Calculated properties

| Formula | Case | Theory | Remark | Result |
|---|---|---|---|---|
| hydroxylated α-cristobalite SiO2(101) (single silanols, 4.9 OH/nm²) | band of the rock of CH2 bonded to C and N (mixed with the torsion of OH bonded to Si; C-C stretch of CH2 bonded to two C; the 2nd highest in wavenumber of 4 such; one mode per cell) at the reacting site after the step O-H* + SiMe3(NC4H8) → O-SiMe2(NC4H8)* + CH4, 1.6 nm² supercell | DFT-PBEsol | such values missed their lab check in r2SCAN+rVV10; the product may have lower forms | harmonic vibrational frequency 1045 1/cm |
| clean Ru(0001) surface | band of the symmetric Ru-O stretch of OH bonded to three Ru (one mode per cell) at the reacting site after the step H2O → OH* + H* (H2O dissociates at a bond to H), 1.0 nm² supercell | r2SCAN+rVV10 | such values missed their lab check in r2SCAN+rVV10; the product may have lower forms | harmonic vibrational frequency 444 1/cm; harmonic wavenumber ν̃ of the deuterated analogue (D instead of H) 432 1/cm |
| hydroxylated m-HfO2(001) with 7.6 bridging OH/nm² | band of the O-H stretch of hydrogen-bonded OH bonded to two Hf (the 2nd highest in wavenumber of 3 such; one mode per cell) at the reacting site before the step O-H* + (O)2HfCl2* → (O)3HfCl* + HCl (earlier: HfCl4 binds at O-H and loses Cl as HCl, then the grafted group loses Cl as HCl to another O-H; one surface proton had also moved), 1.1 nm² supercell | DFT-PBEsol | such values missed their lab check in r2SCAN+rVV10 | harmonic vibrational frequency 3018 1/cm |
| alpha-GaN | S incorporated on the N sublattice paired with a missing Ga atom (S_N–V_Ga), charge -2, Cs symmetry, local vibrational mode: the 3rd highest of 4, in a phonon gap | DFT-r2SCAN | its lab check passed, but had no case like this | harmonic frequency 393 1/cm; harmonic wavenumber ω for the ³⁴S-labeled defect (³⁴S replacing its own ³²S) 388 1/cm |
| β-Si3N4(10-10) functionalized with NH2 at 4.5/nm² and NH at 4.5/nm² | band of the bend of NH bonded to Hf and Si (one mode per cell) at the reacting site after the step N-H* + HfCl4 → N-HfCl3* + HCl, 1.3 nm² supercell | DFT-PBEsol | such values missed their lab check in r2SCAN+rVV10; the product may have lower forms | harmonic vibrational frequency 997 1/cm |
| clean Mo(110) surface | band of the antisymmetric Mo-C stretch of CH2 bonded to three Mo (one mode per cell) at the reacting site after the step Me* → CH2* + H* (earlier: Me is adsorbed alone), 1.1 nm² supercell | r2SCAN+rVV10 | such values missed their lab check in r2SCAN+rVV10; the product may have lower forms | harmonic vibrational frequency 384 1/cm; harmonic wavenumber ν̃ of the deuterated analogue (D instead of H) 346 1/cm |
| AlN(10-10), with one OH on each top Al and one H on each top N | band of the Al-O stretch of OH bonded to Al (mixed with the motion of the slab's own bonds; 2 modes per cell) at the reacting site after the step O-H* + SiMe3(NMe2) → O-SiMe3* + HNMe2, 0.9 nm² cell | r2SCAN+rVV10 | the product may have lower forms | intensity-weighted centroid of the harmonic frequencies 785 1/cm; harmonic wavenumber ν̃ of the deuterated analogue (D instead of H) 785 1/cm |
| Si(100)-(2×1), with one H on each dimer atom | band of the antisymmetric C-H stretch of CH3 bonded to C (12 modes per cell) at the reacting site after the step Si-H* + Mo(NtBu)2(NMe2)2 → Si-Mo(NtBu)2(NMe2)* + HNMe2, 1.2 nm² cell | DFT-PBEsol | the product may have lower forms | intensity-weighted centroid of the harmonic frequencies 3034 1/cm |
| beta-SiC | Al incorporated on the Si sublattice paired with B incorporated on the Si sublattice (Al_Si–B_Si), 3C polytype, charge -1, Cs symmetry, local vibrational mode: the 2nd highest of 2, mainly a stretch of C-B, in a phonon gap | DFT-r2SCAN | its lab check passed, but had no case like this | harmonic frequency 693 1/cm; ω_harm (defect B: ¹¹B → ¹⁰B) 700 1/cm; harmonic vibrational frequency with carbon-13 substituted for carbon-12 at a neighbouring site 1.74 Å from the defect's boron atom 678 1/cm |
| 2H-MoS2 | C incorporated on the S sublattice paired with C incorporated on the S sublattice (C_S–C_S), 2H polytype, at the measured lattice, charge -2, D3h symmetry, local vibrational mode: the 3rd highest of 4, shared by the defect's C and C, 2-fold degenerate | DFT-PBEsol | - | harmonic frequency 680 1/cm |
| zinc-blende GaP | O incorporated on the P sublattice (O_P), charge +1, C3v symmetry, local vibrational mode: the 2nd highest of 2 found about its light atoms, in a phonon gap | DFT-r2SCAN | its lab check passed, but had no case like this | harmonic frequency 276 1/cm; harmonic vibrational frequency (64-site supercell, single k-point) 269 1/cm; ω_harm (¹⁶O→¹⁸O at defect O) 267 1/cm |
| a-InGaZnO4 surface at a coverage of 6.9 OH/nm² | band of the antisymmetric W-F stretch of F bonded to W (the higher in wavenumber of 2 such; one mode per cell) at the reacting site before the step O-WF5* + H2O → O-WF4(OH)* + HF (earlier: WF6 binds at O-H and loses F as HF), 1.2 nm² supercell | rev-vdW-DF2 | such values missed their lab check in r2SCAN+rVV10; one small patch, and a learned potential made the glass; less sure, as it couples to atoms that were held | harmonic vibrational frequency 571 1/cm |